| compound | space group | method | shear modulus [GPa] | Young's modulus (Y) [GPa] |
|---|---|---|---|---|
| orthorhombic MnFeP | Pnma | r2SCAN meta-GGA | 109 | 274 |